Computed values

low-k organosilicate glass (SiCOH) with a 2:3 CH3:Si ratio (Si27C18O45H54 supercell), reaction Si-CH3 + H2O → Si-OH + CH4 of one molecule with one Si-CH3 bond, single typical site: bond length 1.84 Å, Si under attack with 3 O and 1 C neighbors, departing C with 3 H and 1 Si neighbors and angles to the bond of 110°, 111° and 111° / rev-vdW-DF2 on r²SCAN+rVV10 geometries (remark: barely checked against measurements; the glass is a bond-switching model; probably about 0.2 eV too low, to judge by coupled cluster on molecules) / ETS (vs. free gas + empty glass): 1.73 eV / energy barrier relative to the most stable pre-reaction complex at the bond: 2.08 eV
amorphous SiO2 surface with an OH density of 4.1 nm⁻², WCl5 adsorbed on a full inhibitor layer of (dimethylamino)trimethylsilane (bound by SiMe3(NMe2) + H* → SiC3H9* + C2H7N; 2.8 per nm²), surface cell area 1.45 nm² / r²SCAN+rVV10 (remark: not checked against measurements; one patch of a glass that a learned potential made; the slab has a lower form) / ΔE_ads for the molecularly adsorbed state (negative = stable): -0.57 eV